Relaxed structures from a DFT study of Cu on Al's site in InAlP2 (P-4m2)

They can include metastable forms and reference structures, such as a clean host or a free molecule. Learned potentials proposed many of the starting structures, and made any amorphous part.

A periodic cell (Al11CuIn12P24, charge -2), relaxed in HSE06:
48
Lattice="-4.0164 -8.0328 -5.6938 4.0164 -8.0328 5.6938 -8.0328 4.0164 5.6938" pbc="T T T"
Al -6 -6.024 -2.901
Al -2.003 -10.014 -2.796
Cu -2.008 -6.028 -2.848
P -2.011 -12.06 -1.557
P -2.004 -7.996 -1.602
P -2.008 -4.054 -1.605
P -6.017 -4.034 -1.559
P -6.015 -8.02 -1.545
In -0.024 -16.005 0.048
In -0.021 -12.104 0.042
In -4.011 -12.047 0.004
In -0.061 -8.065 -0.033
In -8.031 -8.018 -0.004
In -3.95 -8.045 -0.037
In -7.999 -3.956 0.035
In -3.957 -3.994 -0.046
In -0.065 -3.979 -0.036
P -8.033 -6.016 1.55
P -4.019 -6.02 1.525
P -0.006 -6.019 1.507
P 0.037 -14.053 1.599
P 0.011 -10.051 1.552
P -4.027 -10.038 1.561
P -8.067 -2.01 1.602
P -4 -2.006 1.554
P 0.021 -1.996 1.554
Al -1.996 -10.055 2.847
Al -6.019 -6.028 2.849
Al -2.005 -6.023 2.818
Al 1.986 -6.024 2.832
Al -6.045 -2.005 2.8
Al -1.987 -1.991 2.843
Al 2 -10.066 2.901
Al -6.028 -10.047 2.876
P -2.012 -8.025 4.129
P 2.006 -8.018 4.138
P -6.033 -4.01 4.143
P -2.009 -4.015 4.14
P -6.029 -12.051 4.18
P -6.026 -8.032 4.166
P -6.034 -0.006 4.15
In -3.999 -8.096 5.733
In -0.001 -8.036 5.689
In -4.027 -4.029 5.694
P -4.033 -6.033 7.244
P -0.031 -6.025 7.244
P -4.016 -2.008 7.239
Al -2.032 -6.02 8.559

A periodic cell (Al11CuIn12P24, charge +2), relaxed in HSE06:
48
Lattice="-4.0164 -8.0328 -5.6938 4.0164 -8.0328 5.6938 -8.0328 4.0164 5.6938" pbc="T T T"
Al -6.467 -6.006 -2.776
P -2.041 -12.022 -1.673
P -6.06 -8.024 -1.685
P -1.914 -7.878 -1.635
P -1.933 -4.191 -1.627
P -6.115 -3.992 -1.637
In -4.083 -8.024 -0.124
In -4.119 -4.034 -0.093
In -0.118 -15.58 -0.026
In -0.117 -12.528 -0.021
In -8.157 -4.003 -0.048
Cu -2.041 -6.001 0.091
P -0.045 -10.307 1.434
P -4.042 -10.031 1.398
P -4.049 -2.017 1.429
P -0.023 -1.748 1.415
P -8.056 -6.007 1.478
P -4.063 -6.042 1.492
P -0.052 -6.037 1.46
P -8.047 -2.001 1.576
Al -2.052 -10.04 2.706
Al -10.078 -5.978 2.734
P -9.964 -2.019 2.717
Al -2.026 -2.008 2.699
Al -6.032 -10.029 2.751
Al -6.102 -6.069 2.837
Al -2.047 -6.042 2.841
Al -6.003 -2.024 2.835
P 1.951 -8.064 4.038
P -2.046 -3.992 4.033
P -6.123 -11.994 4.094
P -6.123 -8.087 4.113
P -2.088 -8.08 4.07
P -6.005 -4.048 4.086
P -6.007 0.018 4.07
In -0.026 -3.991 5.543
In -4.107 -8.035 5.622
In -0.052 -8.049 5.569
In -4.009 -4.02 5.639
In -7.938 -4.169 5.689
In -4.033 0 5.652
In -7.937 0.132 5.684
P -0.171 -6.006 7.086
P -4.082 -6.041 7.171
P -4.042 -2.011 7.166
Al -6.084 -6.075 8.44
Al -2.116 -5.986 8.501
Al -6.058 -2.013 8.465

A periodic cell (Al11CuIn12P24, charge +4), relaxed in HSE06 with forces of up to 0.18 eV/Å left:
48
Lattice="-4.0164 -8.0328 -5.6938 4.0164 -8.0328 5.6938 -8.0328 4.0164 5.6938" pbc="T T T"
Al -6.583 -6.008 -2.615
P -2.122 -12.012 -1.673
P -6.067 -8.045 -1.661
P -1.943 -7.85 -1.657
P -1.949 -4.216 -1.652
P -6.12 -3.972 -1.602
In -4.087 -8.011 -0.123
In -4.104 -4.033 -0.104
In -8.109 -3.99 0.027
Cu -2.027 -5.987 0.12
P -4.068 -9.999 1.419
P -4.081 -2.047 1.44
P -0.07 -10.115 1.525
P -8.037 -6.022 1.492
P -4.03 -6.032 1.479
P -0.044 -6.036 1.532
P -0.046 -1.942 1.51
P -8.098 -1.997 1.621
Al -6.069 -10.026 2.721
Al -10.047 -5.951 2.735
P -10.065 -2.015 2.665
Al -2.107 -2.032 2.744
Al -2.124 -10.018 2.76
Al -6.045 -6.016 2.789
Al -6.025 -2.028 2.847
Al -2.06 -6.04 2.88
P -5.976 -12.022 4.036
P 1.887 -8.075 4.027
P -5.985 -8.053 4.051
P -2.081 -8.068 4.11
P -6.01 -4.039 4.093
P -2.051 -4.002 4.068
P -6.008 0.003 4.079
In -8.068 -7.685 5.315
In -0.074 -8.077 5.63
In -4.021 -4.031 5.641
In -0.071 -3.969 5.611
In -4.059 -8.041 5.688
In -7.944 -4.048 5.672
In -7.933 0.016 5.671
In -4.04 -0.003 5.659
P -0.128 -6.016 7.093
P -4.064 -6.032 7.188
P -4.05 -2.016 7.153
Al -6.056 -6.109 8.439
Al -2.074 -6.04 8.466
Al -6.013 -2.011 8.46
In -4.044 -4.373 10.992

A periodic cell (Al11CuIn12P24, charge +3, net moment 1 μB), relaxed in HSE06 with forces of up to 0.15 eV/Å left:
48
Lattice="-4.0164 -8.0328 -5.6938 4.0164 -8.0328 5.6938 -8.0328 4.0164 5.6938" pbc="T T T"
Al -6.536 -6.006 -2.691
P -2.086 -12.029 -1.671
P -6.07 -8.033 -1.673
P -1.939 -7.862 -1.648
P -1.952 -4.202 -1.638
P -6.112 -3.983 -1.621
In -4.092 -8.014 -0.124
In -4.117 -4.035 -0.09
In -8.127 -4 -0.016
Cu -2.032 -5.994 0.112
P -4.045 -10.016 1.399
P -4.074 -2.029 1.439
P -0.051 -10.207 1.473
P -8.053 -6.017 1.482
P -4.052 -6.04 1.49
P -0.05 -6.037 1.488
P -0.035 -1.85 1.462
P -8.072 -1.996 1.58
Al -6.037 -10.028 2.726
Al -2.081 -10.032 2.729
Al -10.06 -5.969 2.743
P -9.998 -2.014 2.692
Al -2.069 -2.017 2.721
Al -6.085 -6.045 2.814
Al -6.022 -2.025 2.846
Al -2.052 -6.04 2.858
P 1.914 -8.062 4.039
P -2.048 -3.996 4.046
P -6.04 -12.004 4.057
P -6.042 -8.075 4.074
P -2.074 -8.075 4.083
P -6.005 -4.047 4.084
P -6.005 0.015 4.072
In -8.095 -8.164 5.53
In -0.066 -8.059 5.604
In -4.072 -8.031 5.643
In -4.014 -4.023 5.635
In -0.052 -3.985 5.576
In -7.938 -4.112 5.672
In -4.041 -0.008 5.659
In -7.933 0.077 5.671
P -0.16 -6.009 7.092
P -4.08 -6.033 7.173
P -4.044 -2.018 7.162
Al -6.067 -6.088 8.447
Al -2.109 -6.012 8.484
Al -6.043 -2.016 8.458
In -4.077 -3.884 11.217

A periodic cell (Al11CuIn12P24, charge +1, net moment 3 μB), relaxed in DD-RSH-CAM:
48
Lattice="-4.0164 -8.0328 -5.6938 4.0164 -8.0328 5.6938 -8.0328 4.0164 5.6938" pbc="T T T"
Al -6.068 -6.014 -2.827
P -2.023 -12.071 -1.557
P -2.042 -8.081 -1.614
P -6.036 -8.038 -1.569
P -6.03 -4.004 -1.552
P -2.023 -3.975 -1.623
In -0.005 -16.034 -0.002
In -8.024 -8.035 0.026
In -4.01 -8.042 -0.002
In -3.997 -4.011 -0.008
In -8.017 -3.989 0.053
P -4.003 -6.025 1.535
P -0.019 -6.03 1.527
P -3.996 -2.007 1.542
P 0 -2.008 1.543
P -0.038 -14.048 1.62
P -4.027 -10.045 1.551
P -0.017 -10.042 1.553
P -8.01 -6.034 1.567
P -7.979 -2.002 1.603
Al -10.032 -6.066 2.825
Cu -10.03 -2.007 2.831
Al -2.003 -2.013 2.845
Al -6.027 -10.04 2.855
Al -2.027 -10.032 2.853
Al -6.002 -6.041 2.855
Al -2.015 -6.03 2.851
Al -5.982 -2.013 2.856
P -2.012 -8.032 4.144
P 2 -8.008 4.141
P -6.013 -4.027 4.135
P -2.011 -4.015 4.127
P -6.009 0.001 4.134
P -6.007 -12.028 4.173
P -6.005 -8.046 4.163
In -8.065 -4.023 5.633
In -8.058 0.001 5.646
In -8.036 -8.052 5.676
In -4 -8.046 5.734
In -0.008 -8.023 5.703
In -4.007 -4.018 5.699
In -0.013 -4.019 5.698
P -4.007 -6.009 7.264
P -0.026 -6.017 7.257
P -4.021 -2.014 7.255
Al -6.021 -5.98 8.524
Al -6.039 -2.012 8.514
Al -2.01 -6.003 8.572

A periodic cell (Al11CuIn12P24, net moment 2 μB), relaxed in DD-RSH-CAM:
48
Lattice="-4.0164 -8.0328 -5.6938 4.0164 -8.0328 5.6938 -8.0328 4.0164 5.6938" pbc="T T T"
Al -6.081 -6.02 -2.84
P -2.017 -12.063 -1.557
P -2.022 -8.076 -1.578
P -6.035 -8.038 -1.562
P -2.023 -3.979 -1.586
P -6.047 -4.013 -1.55
In -0.017 -16.033 0.005
In -0.008 -12.072 -0.005
In -8.021 -8.033 0.013
In -4.008 -8.037 -0.024
In -8.019 -3.985 0.048
In -4.005 -4.011 -0.027
P -4.029 -10.04 1.549
P -4.003 -6.026 1.534
P -0.006 -6.027 1.526
P -3.99 -2.008 1.542
P 0.009 -2.009 1.545
P -0.057 -14.05 1.618
P -0.017 -10.039 1.551
P -8.009 -6.033 1.57
P -7.972 -2.003 1.612
Al 2.003 -10.02 2.837
Al -10.026 -6.045 2.83
Al -2.007 -6.028 2.842
Cu -10.036 -2.003 2.782
Al -5.976 -2.006 2.846
Al -1.998 -2.008 2.839
Al -6.026 -10.04 2.862
Al -2.028 -10.042 2.852
Al -5.997 -6.037 2.854
P -2.017 -8.033 4.136
P 1.997 -8.016 4.136
P -5.995 -4.024 4.139
P -2.004 -4.015 4.128
P -6.004 0.002 4.148
P -6.02 -12.028 4.18
P -6.01 -8.042 4.168
In -8.049 -4.021 5.629
In -8.059 0.004 5.635
In -3.998 -8.052 5.736
In -0.012 -8.026 5.697
In -4 -4.019 5.7
In -0.009 -4.022 5.699
P -4.017 -6.012 7.267
P -0.044 -6.022 7.259
P -4.016 -2.009 7.26
Al -6.035 -2.011 8.519
Al -2.025 -6.009 8.577

A periodic cell (Al11CuIn12P24, charge -1, net moment 1 μB), relaxed in DD-RSH-CAM:
48
Lattice="-4.0164 -8.0328 -5.6938 4.0164 -8.0328 5.6938 -8.0328 4.0164 5.6938" pbc="T T T"
In -4.036 -7.994 -5.655
Al -6.059 -6.021 -2.857
Al -2.001 -10.066 -2.839
P -2.007 -12.065 -1.559
P -2.009 -8.082 -1.595
P -6.028 -8.037 -1.563
P -6.045 -4.015 -1.553
P -2.014 -3.97 -1.598
In -0.013 -12.081 0.034
In -8.021 -8.031 0.006
In -3.986 -8.043 -0.035
In -8.019 -3.986 0.047
In -3.991 -4.004 -0.041
In -0.036 -4.001 -0.042
P -0.012 -10.03 1.543
P -4.002 -6.023 1.527
P -0.003 -6.022 1.516
P -3.991 -2.007 1.542
P 0.016 -2.015 1.542
P -0.053 -14.053 1.597
P -4.033 -10.039 1.552
P -8.016 -6.034 1.566
P -7.98 -2.006 1.598
Al -2.016 -10.043 2.843
Al -6 -6.039 2.848
Al -1.999 -6.026 2.827
Al 1.991 -6.025 2.838
Cu -10.041 -2.009 2.844
Al -5.986 -2.007 2.836
Al -1.987 -2.006 2.831
Al -6.029 -10.042 2.871
Al 1.988 -10.015 2.857
P -2.022 -8.028 4.132
P 2.006 -8.014 4.135
P -6.006 -4.022 4.132
P -2.004 -4.015 4.126
P -6.013 0 4.146
P -6.029 -12.038 4.179
P -6.021 -8.037 4.168
In -4.004 -8.058 5.739
In -0.006 -8.024 5.689
In -8.059 -4.029 5.65
In -4.007 -4.02 5.696
In 0 -4.022 5.695
P -4.028 -6.012 7.261
P -0.044 -6.023 7.259
P -4.018 -2.009 7.255
Al -2.032 -6.011 8.57

A periodic cell (Al11CuIn12P24, charge -2), relaxed in DD-RSH-CAM:
48
Lattice="-4.0164 -8.0328 -5.6938 4.0164 -8.0328 5.6938 -8.0328 4.0164 5.6938" pbc="T T T"
Al -6.01 -6.024 -2.893
Al -2.006 -10.02 -2.801
P -2.011 -12.056 -1.568
P -6.02 -8.026 -1.553
P -2.002 -8.032 -1.583
P -6.025 -4.028 -1.563
P -2.004 -4.016 -1.59
In -0.027 -16.009 0.043
In -0.025 -12.104 0.039
In -0.049 -8.058 -0.031
In -8.03 -8.018 -0.002
In -3.96 -8.046 -0.032
In -8.003 -3.969 0.034
In -3.964 -3.992 -0.042
In -0.054 -3.983 -0.031
P -4.01 -6.019 1.532
P 0 -6.019 1.52
P 0.001 -14.056 1.592
P -4.034 -10.044 1.562
P 0.003 -10.046 1.55
P -8.029 -6.022 1.564
P -8.028 -2.011 1.586
P -4 -2.002 1.558
P 0.02 -1.999 1.557
Al -2.003 -10.055 2.841
Al -6.011 -6.034 2.847
Al -1.999 -6.023 2.823
Al 1.988 -6.024 2.84
Cu -10.037 -2.011 2.849
Al -6.034 -2.002 2.804
Al -1.988 -1.993 2.839
Al 1.993 -10.06 2.891
Al -6.032 -10.047 2.873
P -2.013 -8.028 4.121
P 2.006 -8.023 4.125
P -6.026 -4.014 4.131
P -2.008 -4.013 4.133
P -6.028 0 4.144
P -6.032 -12.049 4.173
P -6.027 -8.035 4.163
In -3.997 -8.085 5.731
In -0.001 -8.03 5.687
In -4.025 -4.026 5.692
In 0.005 -4.022 5.696
P -4.021 -2.006 7.247
P -4.034 -6.025 7.253
P -0.032 -6.025 7.257
Al -2.033 -6.016 8.558

A periodic cell (Al11CuIn12P24, charge +2), relaxed in DD-RSH-CAM:
48
Lattice="-4.0164 -8.0328 -5.6938 4.0164 -8.0328 5.6938 -8.0328 4.0164 5.6938" pbc="T T T"
Al -6.46 -6.005 -2.787
P -2.033 -12.021 -1.673
P -6.061 -8.024 -1.697
P -1.919 -7.887 -1.649
P -1.939 -4.181 -1.641
P -6.117 -3.992 -1.647
In -4.087 -8.028 -0.128
In -4.122 -4.033 -0.097
In -0.118 -15.584 -0.013
In -0.117 -12.524 -0.007
In -8.158 -4.003 -0.049
Cu -2.035 -6.004 0.085
P -0.045 -10.303 1.44
P -4.044 -10.032 1.405
P -4.052 -2.017 1.435
P -0.023 -1.753 1.42
P -8.054 -6.008 1.482
P -4.067 -6.044 1.499
P -0.043 -6.037 1.476
P -8.05 -2.001 1.582
Al -2.053 -10.039 2.706
Al -10.076 -5.983 2.729
P -9.97 -2.018 2.714
Al -2.028 -2.009 2.698
Al -6.032 -10.029 2.754
Al -6.103 -6.071 2.84
Al -2.046 -6.042 2.846
Al -6.005 -2.024 2.835
P 1.958 -8.065 4.039
P -2.046 -3.991 4.028
P -6.128 -11.994 4.092
P -6.129 -8.087 4.112
P -2.088 -8.082 4.067
P -6.005 -4.048 4.08
P -6.005 0.018 4.064
In -0.024 -3.991 5.543
In -4.108 -8.036 5.623
In -0.051 -8.049 5.57
In -4.008 -4.018 5.639
In -4.03 0 5.649
In -7.939 -4.167 5.687
In -7.937 0.13 5.681
P -0.174 -6.006 7.09
P -4.081 -6.04 7.175
P -4.039 -2.011 7.173
Al -6.083 -6.07 8.436
Al -2.118 -5.985 8.503
Al -6.052 -2.013 8.472

A periodic cell (Al11CuIn12P24, charge +4), relaxed in DD-RSH-CAM:
48
Lattice="-4.0164 -8.0328 -5.6938 4.0164 -8.0328 5.6938 -8.0328 4.0164 5.6938" pbc="T T T"
Al -6.576 -6.005 -2.63
P -2.12 -12.014 -1.678
P -6.067 -8.041 -1.675
P -1.954 -7.865 -1.665
P -1.957 -4.201 -1.661
P -6.12 -3.974 -1.609
In -4.095 -8.016 -0.122
In -4.108 -4.029 -0.102
In -8.109 -3.989 0.026
Cu -2.024 -5.991 0.116
P -4.067 -10.002 1.427
P -0.077 -10.117 1.526
P -8.041 -6.027 1.495
P -4.038 -6.032 1.488
P -0.037 -6.037 1.55
P -4.089 -2.045 1.453
P -0.052 -1.938 1.509
P -8.094 -1.991 1.616
Al -6.066 -10.027 2.724
Al -10.053 -5.958 2.728
P -10.046 -2.016 2.678
Al -2.11 -2.03 2.742
Al -2.125 -10.019 2.762
Al -6.05 -6.02 2.79
Al -2.063 -6.041 2.887
Al -6.031 -2.027 2.855
P -5.979 -12.024 4.03
P -5.987 -8.055 4.049
P 1.889 -8.074 4.022
P -2.076 -8.071 4.106
P -6.006 -4.044 4.088
P -2.048 -3.998 4.062
P -6 0.01 4.071
In -8.071 -7.709 5.328
In -0.069 -8.08 5.63
In -4.017 -4.03 5.64
In -0.068 -3.967 5.611
In -4.057 -8.034 5.685
In -7.941 -4.044 5.672
In -7.928 0.01 5.67
In -4.034 -0.009 5.659
P -0.126 -6.017 7.088
P -4.068 -6.025 7.195
P -4.045 -2.02 7.164
Al -6.064 -6.102 8.433
Al -2.071 -6.037 8.457
Al -6.007 -2.012 8.464
In -4.047 -4.341 11.007

A periodic cell (Al11CuIn12P24, charge +3, net moment 1 μB), relaxed in DD-RSH-CAM with forces of up to 0.13 eV/Å left:
48
Lattice="-4.0164 -8.0328 -5.6938 4.0164 -8.0328 5.6938 -8.0328 4.0164 5.6938" pbc="T T T"
Al -6.528 -6.005 -2.701
P -2.078 -12.027 -1.672
P -6.07 -8.031 -1.685
P -1.942 -7.87 -1.661
P -1.954 -4.193 -1.651
P -6.114 -3.983 -1.63
In -4.094 -8.016 -0.127
In -4.119 -4.034 -0.093
In -8.129 -3.997 -0.016
Cu -2.028 -5.996 0.108
P -4.047 -10.017 1.404
P -4.076 -2.029 1.444
P -0.054 -10.214 1.476
P -8.052 -6.018 1.485
P -4.055 -6.041 1.497
P -0.043 -6.037 1.5
P -0.037 -1.843 1.465
P -8.076 -1.996 1.589
Al -6.037 -10.028 2.729
Al -2.082 -10.031 2.728
Al -10.06 -5.973 2.736
P -10.006 -2.013 2.692
Al -2.07 -2.018 2.719
Al -6.086 -6.046 2.816
Al -6.023 -2.025 2.847
Al -2.051 -6.041 2.861
P 1.923 -8.064 4.039
P -2.047 -3.995 4.041
P -6.045 -12.005 4.055
P -6.049 -8.075 4.073
P -2.075 -8.077 4.08
P -6.005 -4.047 4.078
P -6.002 0.016 4.065
In -8.095 -8.188 5.547
In -0.062 -8.06 5.603
In -4.075 -8.034 5.644
In -4.014 -4.021 5.635
In -0.048 -3.984 5.575
In -7.938 -4.114 5.671
In -4.037 -0.01 5.658
In -7.931 0.08 5.67
P -0.162 -6.009 7.095
P -4.079 -6.032 7.176
P -4.043 -2.019 7.171
Al -6.068 -6.084 8.441
Al -2.11 -6.011 8.484
Al -6.039 -2.016 8.466
In -4.076 -3.86 11.233
